Simulation summary

Crystal, Space group, Case, Functional, Remark, Result
Cr3CoO7, "R-3, rhombohedral", -, r2SCAN, -, magnetic moment per atom 0.27 μB/atom
Ba2LaNbO6, C2/m, +1.5% biaxial strain in the (010) plane, HSE06@PBE, -, theoretical E_g (direct) 5.078 eV
Al3Cu2Ni, "P4/mmm, tetragonal", -, PET-OMat-S (machine-learned potential), -, average volume per atom 12.8 Å³ per atom
Hf2LaNaO6, "Pmm2, orthorhombic", -, PBEsol, -, formation enthalpy -3.36 eV per atom
Ge2SiN4, "Pm, monoclinic", under biaxial strain of +2% in the (001) plane, PBEsol, -, half-trace of the in-plane stress tensor (compression negative) 7.206 GPa
WSSe, -, atomically thin sheet, HSE06@PBE, doubtful, valence band maximum below the vacuum level 5.99 eV
ZrN, P63/mmc, on the lattice of NbN, PBE, -, avg. NN distance r_NN 2.213 Å; average of the 6 shortest interatomic distances from the Zr site 2.213 Å
Ta2CaLi2O7, "I4/mmm, tetragonal", -, PBEsol, -, harmonic average of the effective mass of holes over crystal directions 1.605 m0